Simulation summary

## B₂Co₂Y in No. 70, on the lattice of YIr2B2
HSE06 results
density of states N(E) averaged over approximately EF ± 0.2 eV: 0.322 states/eV per atom

## S₂Ta in No. 166
rMGGAC results
density of states N(E) averaged over approximately EF ± 0.2 eV: 0.496 states/eV per atom

## FeB-type GeZr, at 8 GPa
SCAN results
density of states N(E) averaged over approximately EF ± 0.2 eV: 0.205 states/eV per atom

## ordered W₀.₅Mo₀.₅Pd₂ in No. 123, +1.5% shear strain between [001] and [110]
r2SCAN+rVV10 results
density of states N(E) averaged over approximately EF ± 0.2 eV: 0.719 states/eV per atom

## Cu₃Ge in No. 194
WC results
density of states N(E) averaged over approximately EF ± 0.2 eV: 0.266 states/eV per atom

## Zr2Ta2NbFe in C2/m
WC results
remark: doubtful: the average over energy may be far from the value at the Fermi level itself, and can even change the other way
density of states N(E) averaged over approximately EF ± 0.2 eV: 0.884 states/eV per atom

## V2Cr3Ru in R-3m
r2SCAN+SOC results
density of states N(E) averaged over approximately EF ± 0.2 eV: 1.108 states/eV per atom
highest spin magnetic moment among all atomic sites: 0.874 Bohr magnetons
maximum magnitude of the site-projected orbital moment: 0.030 Bohr magnetons

## IrMgMnPt in No. 216
r2SCAN+rVV10 results
remark: not the ground state
density of states N(E) averaged over approximately EF ± 0.2 eV: 0.536 states/eV per atom
Fermi velocity averaged over the Fermi surface: 4.197 10⁵ m/s
spin polarization near the Fermi level: 47.89 %
highest spin magnetic moment among all atomic sites: 3.929 Bohr magnetons

## HfPt2S2Se4 in P3m1, -2.4% biaxial strain in the (0001) plane, other dimensions held
rev-vdW-DF2 results
density of states N(E) averaged over approximately EF ± 0.2 eV: 0.090 states/eV per atom
strain energy Es: 15.69 meV atom⁻¹
average in-plane stress (tensile positive): -4.936 GPa

## MgSe₃SnZn in No. 156
TM results
remark: doubtful: the cell isn't fully relaxed
density of states N(E) averaged over approximately EF ± 0.2 eV: 0.045 states/eV per atom

## Sc4RuIr in I422, at 4 GPa
r²SCAN results
density of states N(E) averaged over approximately EF ± 0.2 eV: 0.895 states/eV per atom
arithmetic mean of the Voigt and Reuss shear moduli: 32.43 GPa
Young's modulus (Voigt–Reuss–Hill average): 89.30 GPa
C11: 181.3 GPa
C12: 111.6 GPa
C13: 70.08 GPa

## MAX-phase CGaV₂, +1.2% biaxial strain in the (10-10) plane
HSEsol results
density of states N(E) averaged over approximately EF ± 0.2 eV: 0.412 states/eV per atom
strain energy Es: 4.636 meV atom⁻¹
average in-plane stress (tensile positive): 5.249 GPa